Calculated properties

r²SCAN predicts that a neutral Co vacancy (6-fold site) in Co5NiS8 (space group I-4m2) (28-atom cell, from the pure elements) has a defect formation enthalpy ΔH_f of 2.55 eV.

r²SCAN+SOC gives a neutral Si self-interstitial in orthorhombic La2Ru5Si4 (space group Fmmm) (33-atom supercell, elemental reference states) (remark: doubtful: it includes the strain energy of another functional's geometry) a defect formation enthalpy ΔH_f of 1.85 eV.

HSE06 gives the (10-11) surface of SrTa2O6 (space group P-31m) (10.4 Å film) a surface energy per unit area of 0.71 J m-2.

HSE06 gives neutral antisite Si on the Ge sublattice in hexagonal Ti3Ni3Ge2Si (space group P-62m) (supercell size: 27 atoms) a D(E) averaged from about 0.4 eV below to about 0.4 eV above E_F of 0.412 states/eV per atom.